First-principles data

Task: estimate the PBEsol result for diffusion of the pair of substitutional Si and a vacancy on Cu sites along the Σ5 (310)[001] symmetric tilt grain boundary in θ-CuAl2 (remark: not checked against measurements; the defect's lowest form includes an antisite, and might come apart).
Answer: ΔE_seg (reference: same defect in bulk CuAl2, negative = segregation favored) -0.37 eV

Task: estimate the RPBE result for diffusion of the pair of substitutional Si and a vacancy on Al sites along the coincidence interface of Al-terminated θ-CuAl2(001) with O-terminated α-quartz SiO2(0001) (matched at 3:5 surface cells, rotated by 15°, SiO2 strained by 3.5% and -0.4%) (remark: the same calculation in r2SCAN missed its lab check; an idealized interface).
Answer: ΔE_seg (reference: same defect in bulk CuAl2, negative = segregation favored) -1.76 eV